Simulation summary

* an N vacancy with added O near the interface of SiO2 on Si3N4, 1.8 Å into the amorphous Si3N4 from interface 1: HSE06 (remark: one site in one model; shallow levels aren't counted) equilibrium charge state for EF = E_VBM of a-Si₃N₄ 1 e, most stable charge state when EF lies at the CBM of a-Si₃N₄ -1 e